DFT results

Compound	Symmetry	Case	Method	IP [eV]
YTaO<sub>4</sub>	P2<sub>1</sub>/c	(010) surface, 7.4 Å thick film	HSE06@PBE	8.65